{"compound": "Ba₄Sr₈Ca", "space_group": "R-3m", "method": "r²SCAN+rVV10", "formation energy from the elements [eV per atom]": 0.01}
{"compound": "barium metasilicate (BaSiO₃)", "space_group": "C2/c", "method": "r²SCAN", "formation energy from the elements [eV per atom]": -3.24, "measured": "BaSiO3 (amorphous): formation enthalpy -376 kcal/mol, or -3.26 eV/atom (298 K, glassy)"}
{"compound": "BaSrNiWO6", "space_group": "F-43m", "method": "r²SCAN+U", "formation energy from the elements [eV per atom]": -2.61}
{"compound": "CaGdO₂", "space_group": "R-3m", "method": "r²SCAN", "formation energy from the elements [eV per atom]": -3.06}
{"compound": "CsPbLaF₆", "space_group": "Imm2", "method": "r²SCAN", "formation energy from the elements [eV per atom]": -3.46}
{"compound": "Ba₂La₃Ti₃NbO₁₅", "space_group": "P3c1", "method": "r²SCAN", "formation energy from the elements [eV per atom]": -3.50}
{"compound": "Mn₃Co₄Ge", "space_group": "Im-3m", "method": "r²SCAN", "formation energy from the elements [eV per atom]": -0.18}
{"compound": "Zr₄C₃", "space_group": "C2/m", "method": "r²SCAN", "formation energy from the elements [eV per atom]": -0.81}
{"compound": "BaNd2ZnS5", "space_group": "I4/mcm", "method": "r²SCAN", "formation energy from the elements [eV per atom]": -2.10}
{"compound": "CuPdO₂", "space_group": "Pmna", "method": "r²SCAN", "formation energy from the elements [eV per atom]": -0.71}
{"compound": "Pr3GeN", "space_group": "Pm-3m", "method": "r²SCAN+rVV10", "formation energy from the elements [eV per atom]": -0.99}
{"compound": "Co2VAl", "space_group": "Fm-3m", "method": "r²SCAN", "formation energy from the elements [eV per atom]": -0.44}
{"compound": "L21 Co₂ZrSn", "method": "r²SCAN", "formation energy from the elements [eV per atom]": -0.40}
{"compound": "In2SiTe", "space_group": "I-42d", "method": "r²SCAN+rVV10", "formation energy from the elements [eV per atom]": -0.14}
{"compound": "Hg₃GeO₄", "space_group": "P1", "method": "r²SCANh", "formation energy from the elements [eV per atom]": -0.86}
{"compound": "MgCoZr(PO₄)₃", "space_group": "R3c", "method": "r²SCAN+U", "formation energy from the elements [eV per atom]": -2.63}
{"compound": "Ca₅Si₇", "space_group": "P-62m", "method": "vdW-DF-cx", "formation energy from the elements [eV per atom]": -0.50}
{"compound": "SbO(AsO4)", "space_group": "P212121", "method": "HSEsol", "formation energy from the elements [eV per atom]": -1.36}
{"compound": "GdRuPO", "space_group": "P4/nmm", "method": "r²SCAN", "formation energy from the elements [eV per atom]": -2.20}
{"compound": "TaZn₃", "space_group": "Pm-3m", "method": "r²SCAN", "formation energy from the elements [eV per atom]": -0.11}
{"compound": "PdInSn₂", "space_group": "P4/mmm", "method": "r²SCAN+rVV10", "formation energy from the elements [eV per atom]": 0.00}
{"compound": "HgSn(BO3)2", "space_group": "R-3", "method": "HSE", "formation energy from the elements [eV per atom]": -1.81}
{"compound": "RbAgO", "space_group": "I4/mmm", "method": "r²SCAN", "formation energy from the elements [eV per atom]": -0.86}
{"compound": "LaHg₂Bi", "space_group": "P4/mmm", "method": "r²SCAN", "formation energy from the elements [eV per atom]": -0.60}
{"compound": "LaSbTe", "space_group": "P4/nmm", "method": "r²SCAN+rVV10", "formation energy from the elements [eV per atom]": -1.49}
{"compound": "ordered Cd₀.₅Zn₀.₅Te₀.₇₅Se₀.₂₅", "space_group": "C2", "method": "HSE", "formation energy from the elements [eV per atom]": -0.64}
{"compound": "CsMgVF₆", "space_group": "Imma", "method": "r²SCAN+U", "formation energy from the elements [eV per atom]": -3.46}
{"compound": "Sr4Sn3O10", "space_group": "I4/mmm", "method": "r²SCAN+rVV10", "formation energy from the elements [eV per atom]": -2.61}
{"compound": "Y3Mg2Os", "space_group": "Cmmm", "method": "r²SCAN", "formation energy from the elements [eV per atom]": -0.19}
{"compound": "ZnAl₈", "space_group": "I4/mmm", "method": "r²SCAN", "formation energy from the elements [eV per atom]": 0.02}
{"compound": "ZrTeS", "space_group": "P-3m1", "method": "rev-vdW-DF2", "formation energy from the elements [eV per atom]": -1.24}
{"compound": "Ta₂NiB₂", "space_group": "Immm", "method": "r²SCAN", "formation energy from the elements [eV per atom]": -0.73}